DFT results

Compound; Space group; Method; Remark; Bulk over shear modulus; Longitudinal sound speed [km/s]; Transverse sound speed [km/s]; Mean sound speed [km/s]; Debye temperature [K]; Minimum lattice thermal conductivity [W/(m K)]; lab value
Cu2NiF9; #5; r²SCAN+U; -; 1.41; 5.86; 3.54; 3.92; 496; 1.3; -
MnCo2NiGa4; R-3m; r2SCAN; metallic, and in good metals electrons carry most of the heat; 3.09; 5.14; 2.44; 2.75; 353; 1.0; -
K4HgAs2; R-3m; r²SCAN+rVV10; -; 2.13; 2.97; 1.60; 1.78; 159; 0.31; -
Hf4Co7Si6; Im-3m; r2SCAN; metallic, and in good metals electrons carry most of the heat; 1.53; 6.24; 3.69; 4.09; 516; 1.4; -
Fe5Co24; I-43m; r2SCAN; metallic, and in good metals electrons carry most of the heat; 2.97; 5.88; 2.84; 3.19; 427; 1.3; -
Y8Ge3Te3Se; #166; r²SCAN+rVV10; metallic, and in good metals electrons carry most of the heat; 1.53; 4.69; 2.77; 3.07; 301; 0.62; -
PdPt9Ga2; #123; r2SCAN; metallic, and in good metals electrons carry most of the heat; 4.10; 4.18; 1.79; 2.03; 244; 0.71; -
Ti3Ni4Ga2; P-3m1; r2SCAN; metallic, and in good metals electrons carry most of the heat; 3.85; 5.52; 2.43; 2.74; 349; 1.1; -
KAuSe2; #127; r²SCAN+rVV10; -; 1.99; 2.78; 1.52; 1.70; 169; 0.36; -
Co8Ge; #139; r2SCAN; metallic, and in good metals electrons carry most of the heat; 2.24; 5.82; 3.08; 3.44; 459; 1.3; -
Tl3SbS4; #2; r²SCAN+rVV10; -; 2.32; 2.35; 1.23; 1.37; 136; 0.29; -
CdZnSi2As4; #82; r2SCAN; -; 1.77; 5.09; 2.89; 3.21; 338; 0.75; -
Y4Co3Al16; #123; r2SCAN; metallic, and in good metals electrons carry most of the heat; 1.32; 7.03; 4.32; 4.76; 548; 1.3; -
MgGe2O5; #2; r2SCAN; -; 1.72; 7.38; 4.22; 4.69; 646; 1.9; -
OsPS; P21/c; r2SCAN; -; 1.42; 6.58; 3.97; 4.39; 528; 1.3; -
FePt2O6; #162; r2SCAN; metallic, and in good metals electrons carry most of the heat; 2.44; 5.65; 2.91; 3.26; 441; 1.3; -
BaMnSi; #129; r²SCAN+rVV10; metallic, and in good metals electrons carry most of the heat; 1.33; 3.68; 2.25; 2.49; 252; 0.53; -
Au2O(SeO3)2; Pba2; r²SCAN+rVV10; -; 2.48; 3.08; 1.58; 1.77; 217; 0.59; -
pyrite-type nickel diselenide; -; r2SCAN; -; 1.39; 4.79; 2.90; 3.21; 362; 0.85; Debye temperature = 297 K (calorimetric)
Sc3Ru4Ga; P4/mmm; r2SCAN; metallic, and in good metals electrons carry most of the heat; 2.38; 5.60; 2.91; 3.25; 388; 1.0; -
RbBi2Br7; #2; r²SCAN+rVV10; -; 2.64; 2.16; 1.08; 1.21; 111; 0.22; -
NaErP2S6; #2; r2SCAN; -; 1.77; 4.01; 2.27; 2.53; 267; 0.60; -
Ti2FeCoRh2Al2; P-4m2; r2SCAN; metallic, and in good metals electrons carry most of the heat; 1.70; 6.96; 4.00; 4.44; 561; 1.5; -
LiAgV2O4F4; #13; r2SCAN; -; 2.39; 4.85; 2.52; 2.82; 372; 1.1; -
potassium hexafluorohafnate (K2HfF6); #15; r2SCAN; -; 2.12; 4.05; 2.18; 2.43; 299; 0.80; -
CeZnGa; #194; r2SCAN; metallic, and in good metals electrons carry most of the heat; 1.24; 4.34; 2.70; 2.98; 316; 0.69; -
CaHfCl6; #163; r²SCAN+rVV10; -; 2.11; 2.67; 1.44; 1.61; 158; 0.33; -
SrLa5Se6; #12; r²SCAN+rVV10; metallic, and in good metals electrons carry most of the heat; 1.97; 4.40; 2.42; 2.70; 263; 0.55; -
Ag4SeF3; #139; r2SCAN; metallic, and in good metals electrons carry most of the heat; 10.6; 3.51; 1.01; 1.16; 136; 0.48; -
BiMg2GaO6; R3; r2SCAN; -; 1.91; 6.58; 3.65; 4.07; 546; 1.6; -
Ni5Zn2Sn; #139; r2SCAN; metallic, and in good metals electrons carry most of the heat; 2.49; 5.41; 2.76; 3.10; 402; 1.2; -
TaMnFe4; #216; r2SCAN; metallic, and in good metals electrons carry most of the heat; 1.61; 5.66; 3.30; 3.66; 463; 1.2; -